Calculated properties

Formula & Space group & Case & Theory & DOS within ~0.2 eV of E_F [states/eV per atom] & Spin polarisation of the electronic states near the Fermi level [%] & Largest local magnetic moment (spin contribution) [Bohr magnetons] \\
\hline
tetragonal PdFeOTe(100) slab & P4/nmm, tetragonal & 5.8 Å thick film & r2SCAN & 0.518 & -9.30 & 3.492 \\